Calculated properties

BaPd<sub>2</sub>As<sub>4</sub> (No. 139) | r2SCAN | net spin moment 0.00 Bohr magnetons per atom
NASICON-type KZr<sub>2</sub>(AsO<sub>4</sub>)<sub>3</sub> | r2SCAN+rVV10 | net spin moment 0.00 Bohr magnetons per atom
RhCuH<sub>2</sub> (No. 187) | r2SCAN | net spin moment 0.00 Bohr magnetons per atom
Ru<sub>2</sub>TaGe (No. 12) | r2SCAN | net spin moment 0.00 Bohr magnetons per atom
Ag₂GeS₄Zn (No. 121) | r2SCAN | net spin moment 0.00 Bohr magnetons per atom
KF (No. 63) | r2SCAN | net spin moment 0.00 Bohr magnetons per atom
Ta(TeO<sub>3</sub>)<sub>2</sub>Cl (No. 2) | r2SCAN+rVV10 | net spin moment 0.00 Bohr magnetons per atom
half-Heusler YNiBi (No. 216) | r2SCAN+rVV10 | net spin moment 0.00 Bohr magnetons per atom
CsSn2Br5 (I4/mcm) | HSE06+D3 | net spin moment 0.00 Bohr magnetons per atom
La<sub>6</sub>Ge<sub>2</sub>I<sub>5</sub>Br<sub>2</sub> (No. 12) | r2SCAN+rVV10 | net spin moment 0.00 Bohr magnetons per atom
Ba<sub>2</sub>CdZnO<sub>4</sub> (No. 8) | r2SCAN | net spin moment 0.00 Bohr magnetons per atom
CsCaTaO4 (R-3) | r2SCAN | net spin moment 0.00 Bohr magnetons per atom
SrAuO<sub>2</sub> (No. 123) | r2SCAN+rVV10 | net spin moment 0.00 Bohr magnetons per atom
LaYTc<sub>4</sub>Si<sub>4</sub> (No. 123) | r2SCAN (remark: the magnetic order is undecided) | net spin moment 0.00 Bohr magnetons per atom
AlB<sub>3</sub> (No. 166) | r2SCAN | net spin moment 0.00 Bohr magnetons per atom
TcRhSi2 (P21) | r2SCAN | net spin moment 0.00 Bohr magnetons per atom
MgTiNi<sub>2</sub>Bi<sub>2</sub> (No. 122) | r2SCAN+rVV10 | net spin moment 0.00 Bohr magnetons per atom
AgPbSeBr (No. 156) | r2SCAN | net spin moment 0.00 Bohr magnetons per atom
KAg<sub>2</sub>PS<sub>4</sub> (No. 121) | r2SCAN | net spin moment 0.00 Bohr magnetons per atom
BaAg<sub>2</sub>SnS<sub>4</sub> (No. 23) | r2SCAN | net spin moment 0.00 Bohr magnetons per atom
KLa<sub>2</sub>CuTeS<sub>3</sub> (No. 63) | r2SCAN | net spin moment 0.00 Bohr magnetons per atom
In<sub>4</sub>Sn (No. 87) | PBEsol | net spin moment 0.00 Bohr magnetons per atom
NiSi<sub>6</sub> (No. 164) | r2SCAN | net spin moment 0.00 Bohr magnetons per atom
K<sub>2</sub>Na(BF<sub>4</sub>)F<sub>2</sub> (No. 119) | r2SCAN | net spin moment 0.00 Bohr magnetons per atom